## bare Co(0001) versus amorphous SiO2 with 4.1 OH per nm², initial uptake of tricarbonyl(trimethylenemethane)ruthenium after the inhibitor (dimethylamino)trimethylsilane (100 Pa; a layer with a one-molecule gap in each cell wherever it stays), precursor at 10 Pa
transition-state theory on r2SCAN+rVV10 (no better than guessing on published processes) results
remark: this method missed its lab check on sticking probabilities; first steps on ideal surfaces, not a film's selectivity; one patch of a glass that a learned potential made; the reference surface relaxed to a lower form; the slab has a lower form; this approach missed its lab check on selectivity; uptake on Co(0001) may be too high; uptake on SiO2 is rough
base-10 logarithm of the uptake rate on Co(0001) relative to SiO2 at 150 °C: 18.1